According to r2SCAN+rVV10, Co substituting for Ir (site 2 of 2) in Zr4MoIr3 (I4/mmm) (1 in 12) has a density of electronic states g(E) within roughly 0.4 eV on either side of the Fermi level of 0.409 states/eV per atom, a DOS spin polarization near E$_F$ of 10.56 %, a total spin magnetic moment of the cell of 1.893 μB and a highest spin magnetic moment among all atomic sites of 1.750 μB.

According to MACE-MPA-0 (machine-learned potential), Ge3Si2C (I-4m2) has a G$_H$ of 39.47 GPa, a modulus of elasticity (Hill average) of 104.5 GPa, a single-crystal elastic constant C11 of 137.2 GPa, a single-crystal elastic constant C12 of 55.71 GPa, a single-crystal elastic constant C13 of 91.98 GPa and a single-crystal elastic constant C33 of 162.8 GPa.

At the DFT-PBEsol level, La2ScFeO6 (P-1) (remark: not the ground state; doubtful) shows a theoretical gap between the highest occupied and lowest unoccupied levels of 0.221 eV.

According to SevenNet-0+D3(BJ) (machine-learned potential), a Va$_{\mathrm{O}}^{0}$ center (3-fold site) in orthorhombic CaTiO$_3$ (Imma, orthorhombic) (40-atom supercell, elemental reference states) has a formation energy of 5.38 eV.

According to hybrid DFT (HSE06), the (100) surface plane of tetragonal Nb$_6$PtGa (I4/mmm, tetragonal) (11.9 Å thick layer) (remark: doubtful: it includes the strain energy of another functional's geometry) has a γ$_{surf}$ of 2.20 J/m^2.

At the DFT-PBEsol level, the (010) surface of Ba3Sr2Pt (Immm) (12.3 Å film) shows a γ$_{surf}$ of 0.37 J/m^2.

At the DFT-PBEsol level, a Pu$_{\mathrm{Rh}}^{0}$ center in cubic PuRh$_3$ (Pm$\bar{3}$m, cubic) (supercell size: 32 atoms) shows an average displacement of first-nearest-neighbor atoms away from the defect site of 0.054 angstrom and a max. displacement of host atoms of 0.114 angstrom.

At the DFT-PBEsol level, an Al$_{\mathrm{Ga}}$ center in monoclinic Ca$_6$MgGa (C2/m, monoclinic) (sublattice concentration 1/4) shows a cell length a of 7.574 angstrom, a lattice parameter b of 7.578 angstrom, a cell parameter along the c axis of 10.06 angstrom, a mean dopant-site bond length (CN = 8) of 3.291 angstrom and a relative change in volume per atom of 0.306 %.

At the DFT-PBEsol level, monoclinic Au$_4$In$_4$Bi$_3$Sb (Cm, monoclinic) shows a cell length a of 8.196 angstrom, a lattice parameter b of 4.732 angstrom and a cell parameter along the c axis of 16.02 angstrom.

At the DFT-PBEsol level, the (110) surface plane of tetragonal Y$_2$CoZn (P4/mmm, tetragonal) (9.6 Å thick layer) shows a γ$_{surf}$ of 1.20 J/m^2.

At the r2SCAN+D4+SOC level, rhombohedral Rb$_3$K$_2$CuP$_2$ (R$\bar{3}$m, rhombohedral) shows a theoretical band-gap energy of 1.41 eV.

At the hybrid DFT (HSE06) level, a neutral Ru-on-Y antisite in YRuGa5 (P4/mmm) (28-atom cell, from the pure elements) (remark: doubtful: it includes the strain energy of another functional's geometry) shows a formation energy of 4.30 eV.